DFT results

cubic strontium stannate (Pm-3m); PBE+D3(BJ) (remark: doubtful: it includes the strain energy of another functional's geometry); formation energy per atom -2.2 eV/atom
wurtzite magnesium oxide (P6<sub>3</sub>mc); DFT-PBE; formation energy per atom -2.7 eV/atom [measured: MgO (NaCl type, Fm-3m): formation enthalpy = -601.7 kJ/mol (298 K)]
InScO<sub>3</sub> (P6<sub>3</sub>/mmc); PW91; formation energy per atom -2.6 eV/atom
PbPdO<sub>2</sub> (lead palladium oxide) (Imma); DFT (LDA); formation energy per atom -1.1 eV/atom
Pt<sub>3</sub>NiGeSi<sub>3</sub> (Pm); DFT-r2SCAN (remark: doubtful: it includes the strain energy of another functional's geometry); formation energy per atom -0.6 eV/atom
MgPtAgGa (F-43m); optB88-vdW; formation energy per atom -0.3 eV/atom
Fe<sub>3</sub>MnSiO<sub>7</sub> (P6<sub>3</sub>); PBE+U; formation energy per atom -2.0 eV/atom
CuInSe<sub>2</sub> (copper indium diselenide) (P3m1); DFT (LDA); formation energy per atom -0.3 eV/atom [measured: CuInSe2 (I-42d): formation enthalpy = -200 kJ/mol]
CSi<sub>11</sub> (Cm); DFT-PBE; formation energy per atom 0.1 eV/atom
ScGe<sub>2</sub>SbTe<sub>5</sub> (P3m1); DFT (LDA) (remark: doubtful: it includes the strain energy of another functional's geometry); formation energy per atom -0.4 eV/atom
CaCdO<sub>2</sub> (P4/mmm); vdW-DF-cx; formation energy per atom -2.0 eV/atom
Au<sub>3</sub>In<sub>3</sub>N<sub>2</sub>Bi<sub>2</sub> (P4mm); PET-OMat-S (machine-learned potential); formation energy per atom 0.5 eV/atom
CoRh (C2/m); DFT (LDA) (remark: doubtful: it includes the strain energy of another functional's geometry); formation energy per atom 0.1 eV/atom
B<sub>2</sub>AsSb (P3m1); DFT-r2SCAN (remark: doubtful: it includes the strain energy of another functional's geometry); formation energy per atom 0.2 eV/atom
PbSi9 (I-4m2); DFT-PBE (remark: doubtful: it includes the strain energy of another functional's geometry); formation energy per atom 0.1 eV/atom
PtHgSeTe (P4/mmm); DFT-PBEsol; formation energy per atom 0.0 eV/atom
SrCdDySbO6 (F-43m); DFT-PBE; formation energy per atom -2.1 eV/atom
Li8CoSe6 (P63cm); DFT-PBE (remark: not the ground state); formation energy per atom -0.9 eV/atom
FeCo<sub>6</sub>Ni<sub>5</sub> (P3m1); PET-OMat-S (machine-learned potential); formation energy per atom 0.0 eV/atom
Bi<sub>2</sub>PbTiO<sub>6</sub> (Pmm2); SCAN; formation energy per atom -1.8 eV/atom
Nb<sub>2</sub>TaRe (P2/m); MACE-MPA-0 (machine-learned potential); formation energy per atom -0.2 eV/atom
ordered Mo<sub>5</sub>Ge<sub>1.5</sub>Si<sub>1.5</sub> (Fmm2); revTPSS (remark: doubtful: it includes the strain energy of another functional's geometry); formation energy per atom -0.4 eV/atom
KCaZrNbO<sub>6</sub> (F-43m); RPBE (remark: doubtful: it includes the strain energy of another functional's geometry); formation energy per atom -2.7 eV/atom
Ca<sub>2</sub>ZrTiO<sub>6</sub> (P4/mmm); DFT-PBE; formation energy per atom -3.1 eV/atom